Simulation summary

a-InGaZnO4 (low density, 5.53 g/cc), O atom (bonded to 3 In and 1 Zn; 3.19 Å from the defect) at an O vacancy holding one H (charge +1; as H on metal; the missing O was bonded to 1 In, 1 Ga and 1 Zn; nearest metals Zn at 1.9 Å, In at 2.1 Å, Ga at 2.7 Å, Zn at 3.4 Å and Zn at 3.4 Å) by r2SCAN meta-GGA (remark: not checked against measurements; a learned potential made the glass; includes a lasting rearrangement of the glass; without the cell's charged background, about 0.2 eV higher per unit of positive charge; with the core hole its sign may differ) -> O 1s binding energy shift in the initial-state approximation, relative to the O mean in the pristine film -0.39 eV, initial-state O 1s core-level shift (CLS) from the same atom's binding energy in the pristine structure -0.12 eV